First-principles data

When rutile TiO2 with 1 Sc for Ti and 1 Sb for Ti in 16 formula units (lowest arrangement found, stress-free, space group Fmm2, the ideal rutile cell's axes a ≤ b) is calculated with r2SCAN+rVV10 (remark: this method missed its lab check; functionals disagree on whether it's polar; the cell is polar, so this may be a frozen ferroelectric's response; its symmetry isn't settled; undoped rutile TiO2 comes out much too soft), the soft-mode frequency along a is 10 cm-1, the soft-mode frequency along b is 10 cm-1, the soft-mode frequency along c is 45 cm-1, the soft-mode share of the ionic permittivity along a is 0.84, the soft-mode share of the ionic permittivity along b is 0.84 and the soft-mode share of the ionic permittivity along c is 0.80.
We ran PBEsol on perovskite BaZrO3 with 1 Si for Zr in 8 formula units (stress-free, space group P1, pseudocubic axes a ≤ b ≤ c) (remark: the same calculation in r2SCAN+rVV10 missed its lab check; functionals disagree on how polar it is; the cell is polar, so this may be a frozen ferroelectric's response; its symmetry isn't settled) and found that its soft-mode frequency along a is 54 cm-1, its soft-mode frequency along b is 107 cm-1, its soft-mode frequency along c is 114 cm-1, its soft-mode share of the ionic permittivity along a is 0.17, its soft-mode share of the ionic permittivity along b is 0.12 and its soft-mode share of the ionic permittivity along c is 0.15.
When a perovskite BaZrO₃ supercell of 8 formula units with 1 Zr replaced by Al and 1 H added interstitially (most favorable arrangement found, cell and ions relaxed, space group P1, referred to pseudo-cubic axes a ≤ b ≤ c) is calculated with LDA (remark: the same calculation in r2SCAN+rVV10 missed its lab check; functionals disagree on whether it's polar; the cell is polar, so this may be a frozen ferroelectric's response), the soft-mode frequency along a is 119 cm-1, the soft-mode frequency along b is 138 cm-1, the soft-mode frequency along c is 111 cm-1, the soft-mode share of the ionic permittivity along a is 0.22, the soft-mode share of the ionic permittivity along b is 0.11 and the soft-mode share of the ionic permittivity along c is 0.11.
When BaZrO₃ perovskite with 2 Al on Zr sites and 1 oxygen vacancy per 8 f.u. (lowest-energy ordering among those sampled, stress-free, SG Amm2, pseudocubic lattice parameters ordered a ≤ b ≤ c) is calculated with LDA (remark: the same calculation in r2SCAN+rVV10 missed its lab check), the soft-mode frequency along a is 131 cm-1, the soft-mode frequency along b is 131 cm-1, the soft-mode frequency along c is 68 cm-1, the soft-mode share of the ionic permittivity along a is 0.11, the soft-mode share of the ionic permittivity along b is 0.11 and the soft-mode share of the ionic permittivity along c is 0.12.
We ran r2SCAN+rVV10 on perovskite-type KTaO₃ in which niobium replaces 2 of the tantalum atoms in 8 formula units (monoclinic Cm, one special quasirandom structure, stress-free, pseudocubic axes a ≤ b ≤ c) (remark: this method missed its lab check; functionals disagree on how polar it is; the cell is polar, so this may be a frozen ferroelectric's response; the soft mode is very sensitive to the pseudopotentials) and found that its soft-mode frequency along a is 83 cm-1, its soft-mode frequency along b is 83 cm-1, its soft-mode frequency along c is 78 cm-1, its soft-mode share of the ionic permittivity along a is 0.50, its soft-mode share of the ionic permittivity along b is 0.50 and its soft-mode share of the ionic permittivity along c is 0.61.
We ran LDA on a (100) superlattice of anatase TiO2 and GeO2 (2 and 1 cation planes in turn, stress-free, space group Imma, the ideal anatase cell's axes) (remark: the same calculation in r2SCAN+rVV10 missed its lab check) and found that its soft-mode frequency along a is 185 cm-1, its soft-mode frequency along b is 287 cm-1, its soft-mode frequency along c is 149 cm-1, its soft-mode share of the ionic permittivity along a is 0.24, its soft-mode share of the ionic permittivity along b is 0.62 and its soft-mode share of the ionic permittivity along c is 0.11.
When perovskite LaLuO3 ((110) film at +2% biaxial strain, space group Pnma, pseudocubic axes a ≤ b) is calculated with PBEsol (remark: the same calculation in r2SCAN+rVV10 missed its lab check; r2SCAN+rVV10 missed a lab check of how strain shifts anatase's soft mode), the soft-mode frequency along a is 128 cm-1, the soft-mode frequency along b is 128 cm-1, the soft-mode frequency along c is 86 cm-1, the soft-mode share of the ionic permittivity along a is 0.21, the soft-mode share of the ionic permittivity along b is 0.21 and the soft-mode share of the ionic permittivity along c is 0.37.
We ran LDA on rutile TiO2 with 1 Be for Ti and 1 W for Ti in 16 formula units (lowest arrangement found, stress-free, space group P1, the ideal rutile cell's axes a ≤ b) (remark: the same calculation in r2SCAN+rVV10 missed its lab check; the rutile cell is partly reconstructed; the rutile cell can't hold a distortion that may lower it; the cell is polar, so this may be a frozen ferroelectric's response; undoped rutile TiO2 comes out much too soft) and found that its soft-mode frequency along a is 174 cm-1, its soft-mode frequency along b is 161 cm-1, its soft-mode frequency along c is 85 cm-1, its soft-mode share of the ionic permittivity along a is 0.39, its soft-mode share of the ionic permittivity along b is 0.23 and its soft-mode share of the ionic permittivity along c is 0.21.
We ran LDA on the anatase polymorph of TiO₂ with 1 Ga and 1 Sb incorporated substitutionally at Ti sites for every 16 formula units (lowest-energy config. found, stress = 0, SG Pm, ideal anatase axes a ≤ b) (remark: the same calculation in r2SCAN+rVV10 missed its lab check) and found that its soft-mode frequency along a is 251 cm-1, its soft-mode frequency along b is 251 cm-1, its soft-mode frequency along c is 338 cm-1, its soft-mode share of the ionic permittivity along a is 0.48, its soft-mode share of the ionic permittivity along b is 0.55 and its soft-mode share of the ionic permittivity along c is 0.18.